Simulation summary

With r2SCAN-D4//PBE0-D3(BJ), we obtain for the gas-phase reaction GeF2Cl2 → GeF2Cl + Cl a bond dissociation energy at 298 K (as an enthalpy) of 376.6 kJ/mol.

Calculations on splitting of chemisorbed SiHCl3 into adsorbed SiHCl2 and a chlorine adatom on Si-terminated WSi2(112) with the tetragonal structure with optB88-vdW//rev-vdW-DF2 (remark: the same calculation in rev-vdW-DF2 missed its lab check) yield an Ea from the adsorbed reactant of 0.56 eV and a TS energy vs. gas-phase reactant of 0.06 eV.

With B2GP-PLYP-D3(BJ)//ωB97X-D3(BJ), we obtain for the gas-phase ion-pair formation e⁻ + CF3C≡CF → C3F3⁺ + F⁻ + e⁻ (parent molecule: tetrafluoropropyne) (remark: not checked against measurements) a thermodynamic energy threshold E_thr at 0 K of 9.58 eV.

With r2SCAN on r2SCAN+rVV10 geometries, we obtain for a C atom (in C5H13AlO; bonded to 3 H and C; one of 2 alike) of reacted AlMe2(OiPr) (turned into C5H13AlFO (with F from the slab, on Si)) on Si(100)-(2×1) with the dangling bond of every dimer atom saturated by one F (adsorbate coverage of 0.85 per nm²) (remark: other products may be lower) a Bader charge on C in the ground state of 0.02 e, a C Bader charge (core-hole state, incl. hole charge) of -1.13 e and a gain in QTAIM electron population of the adsorbate due to the core hole (exaggerates the charge transfer) of 0.11.

Calculations on Pca2₁ Hf0.5Zr0.5O2 with 6.25% Sc on cation sites, compensated by vacancies on 1.56% of O sites (polar-phase (001) in-plane lattice, ε∥ = -2%, this phase in its lowest-energy epitaxial orientation, single quasirandom Hf15Zr15Sc2O63 supercell) with HSE06 on r2SCAN+rVV10 geometries (remark: not checked against measurements) yield an offset of the highest occupied level from that of the polar Pca2_1 film, aligned at the anions of -0.08 eV and a CBM position referenced to the CBM of the polar Pca21 film, using anion alignment of -0.05 eV.

With CCSD(T)//ωB97X-D3(BJ), we obtain for the gas-phase dissociation Zn(allyl)2 → Zn(allyl) + allyl (remark: not checked against measurements) a bond dissociation energy (BDE) at 0 K of 2.50 eV.

With transition-state theory with Eckart tunneling on ωB97M-V//ωB97X-D3(BJ), we obtain for Ru(CO)3 + H2 → RuH2(CO)3 (gas phase, oxidative addition) (remark: this method missed its lab check on rates; in ωB97M-V at 300 °C it's limited by collisions, so only an upper bound; overstated, as the saddle lies below the reactants; may be far slower at low pressure) a high-pressure-limit log₁₀(reaction efficiency per collision) at 100 °C of 0.0, a high-pressure-limit log₁₀(reaction efficiency per collision) at 200 °C of 0.0, a high-pressure-limit log₁₀(reaction efficiency per collision) at 300 °C of 0.0 and a high-pressure-limit log₁₀(reaction efficiency per collision) at 400 °C of 0.0.

Calculations on a single Rh adatom at an A step (with a square microfacet) of Ir(111) with RPBE yield an E_step − E_terrace (adatom at the lower step edge) of -1.234 eV.

Calculations on a Mg_Si center in Si2CN4 (Aea2, No. 41) with DD-RSH-CAM yield a full width at half maximum of the emission band at 300 K for electron capture at charge -1 of 0.86 eV.

With HSE06, we obtain for a N_O-H_i pair in monoclinic ZrO2 (P2_1/c, No. 14) (charge -1, spin 1/2, on the O site with 3 Zr at a mean 2.09 Å, about C1 symmetry, nucleus: Zr with 7 O at 2.09 to 2.27 Å, 3.3 Å from the atom with the most spin) (remark: hardly checked against measurements for such a metal; this charge is never the stable one; much of the isotropic part may be the PAW potential's error; the isotropic part is numerically unsure by about 3 MHz; the orbital term is left out, and may be large; the isotropic part lacks core polarization) an a_iso(⁹¹Zr) of 31.9 MHz.

With HSE06, we obtain for defect complex of an oxygen vacancy and an added nitrogen atom near the a-Al2O3/a-InGaZn4O7 heterointerface (1.0 Å into the a-InGaZn4O7 from interface 1) (remark: one site in one model) a spin-only total magnetic moment of the supercell, charge state +3 of 2 Bohr magnetons, a nearest-neighbor distance of the N atom, to O, charge state +3 of 1.225 angstrom, a q_IAO(N), charge state +3 of -0.14 e and a largest Hirshfeld atomic magnetic moment, on N, in charge state +3 of 1.05 Bohr magnetons.

With LAK with a full core hole on r2SCAN geometries, we obtain for an O atom (neighbours Ga at 1.80 Å (which has 4 O), Zn at 1.96 Å (4 O), Zn at 1.96 Å (4 O)) in amorphous In-Ga-Zn oxide (In:Ga:Zn = 1:1:2) (defect-free, quenched sample 2, 1 eV broadening, energy scale calibrated to ZnO's measured peak) (remark: not checked against measurements; a learned potential made the glass) an O K-edge XANES peak height (absolute cross section, peak 1 of 4) of 1.09 Mb, an O K-edge XAS intensity at the top of peak 2 of 4 (as a cross section) of 0.95 Mb, a σ_abs at the 3rd of 4 O K-edge peaks of 0.45 Mb and a peak absorption cross section σ_peak at the oxygen K edge (4th peak out of 4) of 0.42 Mb.

With PBEsol ΔSCF on r2SCAN+rVV10 geometries, we obtain for a surface Ge atom (bonded to H and 3 Ge; level with the surface's top heavy atom; one of 9 alike) of Ge(111), with one H on each top Ge atom (remark: a 3p hole stands in for the 3d one) a Ge 3d5/2 core ionization energy (vacuum-level reference, calibrated using one measured peak) of 33.96 eV and a Ge 3d5/2 CLS relative to the substrate component of 0.14 eV.

With PBEsol, we obtain for supported Ir_2 cluster on bare β-phase Mo2N(001) (adsorption only, no surface reaction) (remark: the same calculation in r2SCAN+rVV10 missed its lab check; rests on an intact structure that is metastable against reacting with the surface) an energy of the heaped or upright form less the flat-lying form of 2.09 eV.

Calculations on Al_5 on single-layer WS2 (adsorption only, no surface reaction) with r2SCAN+rVV10 (remark: this method missed its lab check; a larger cell may hold a lower, longer shape) yield an energy of the heaped or upright form less the flat-lying form of 0.01 eV.

With ωB97M-V//ωB97X-D3(BJ), we obtain for gaseous CoCl(CO)3 a ground-state spin degeneracy 2S+1 of 3.

Calculations on SiCl2 on Mo(111) with rev-vdW-DF2 (remark: some starts fell apart, so it may be short-lived) yield a minimum bond length from adsorbed-species chlorine to surface molybdenum of 2.52 angstrom, a minimum bond length from adsorbed-species silicon to surface molybdenum of 2.44 angstrom and a chlorine–silicon bond length in the adsorbate of 2.30 angstrom.

Calculations on an O atom (bonded to 1 In and 2 Ga; to 1 In, 1 Ga and 1 Zn without the defect; 2.82 Å from the defect) at interstitial H (charge -1; as H on metal; nearest metals Zn at 1.7 Å, In at 2.1 Å, Zn at 2.9 Å, Ga at 3.0 Å and In at 3.2 Å) in non-crystalline InGaZnO4 with r2SCAN (remark: not checked against measurements; a learned potential made the glass; usually not the lowest form at this charge; includes a lasting rearrangement of the glass; without the cell's charged background, about 0.2 eV higher per unit of positive charge; with the core hole its sign may differ) yield an initial-state chemical shift of the O 1s binding energy from its mean in the defect-free film of -0.73 eV and a defect-induced initial-state shift in the O 1s binding energy of the same atom of -0.06 eV.

With r2SCAN ΔSCF on r2SCAN+rVV10 geometries, we obtain for a Cl atom (in Cl3H2HfO3Ti; bonded to Ti; accepting an H bond from O; one of 3 alike) of the adsorbed product of the step Hf-O-H* + TiCl4 → Hf-O-TiCl3* + HCl (earlier: HfCl4 binds at O-H and loses Cl as HCl, then H2O replaces the grafted group's Cl with OH, releasing HCl (three times)) on α-cristobalite SiO2(101) with 4.9 single silanols per nm² (coverage 0.61 per nm²) (remark: not checked against measurements; the product may have lower forms) a Cl 2p3/2 core-level shift with respect to Ti-bound Cl in gaseous TiCl4 of -1.55 eV, a Cl 2p3/2 CLS in the initial-state approximation, relative to Cl bonded to Ti in isolated TiCl4 molecules of -0.90 eV and a final-state component ΔE_final of the Cl 2p3/2 shift from Cl bonded to Ti in TiCl4 gas of -0.65 eV.

With LDA, we obtain for m-phase ZrO2 (P21/c) with a silicon content of 6.25% of all cations (polar-phase (001) in-plane lattice, ε∥ = -1%, this phase in its lowest-energy epitaxial orientation, single quasirandom Zr30Si2O64 supercell) (remark: not checked against measurements; the monoclinic phase is strongly distorted) an energy relative to the polar orthorhombic Pca2_1 film of -15.6 meV per formula unit.

With r2SCAN, we obtain for P segregant at the N-terminated Ir(111)/TiN(111) coincidence interface (solute replacing the most compressed Ir atom, one per 1.02 nm², 16:13 surface-cell coincidence, 13.9° rotation, strain on TiN 0.8% and 0.8%) (remark: not checked against measurements; an idealized interface, with no sites tried inside the TiN) a segregation energy relative to a substitutional site in bulk Ir (negative = favorable segregation) of -1.38 eV.

With r2SCAN + Boltzmann transport with a constant relaxation time, we obtain for Li2Tl (Cmcm, No. 63) (crystal structure from r2SCAN, cell edges a, c, b in order of increasing length) (remark: this method missed its lab check on Hall coefficients for a constant mean free path) a normal Hall coefficient at 295 K (low field along a, negative for n-type conduction) of 1.48 ×10⁻¹⁰ m³/C, a low-field Hall coefficient R0 for H ∥ b at T = 295 K of 0.866 ×10⁻¹⁰ m³/C, a RH (ordinary, B → 0, B ∥ c, T = 295 K, negative if electron-like) of 1.09 ×10⁻¹⁰ m³/C and an orientationally averaged weak-field ordinary Hall coefficient at 295 K of 1.15 ×10⁻¹⁰ m³/C.

Calculations on the gas-phase reaction CFCl3 → CCl3 + F with r2SCAN-D4//PBE0-D3(BJ) yield a bond dissociation energy at 298 K (as an enthalpy) of 423.6 kJ/mol.

Calculations on SiH3(NMe2) adsorbed on bare α-MoO3(010) (non-dissociative adsorption, θ = 0.77 nm⁻²) with r2SCAN+rVV10 (remark: the gap nearly closes, so it's sensitive to the cell and method; at best metastable, as a reacted form is lower in r2SCAN+rVV10) yield a surface preparation energy (distortion to the adsorption geometry) of 0.03 eV, a molecular deformation energy on adsorption of 0.05 eV, an E_int between the deformed adsorbate and surface of -0.60 eV and a change in nonlocal dispersion energy on adsorption of -0.27 eV.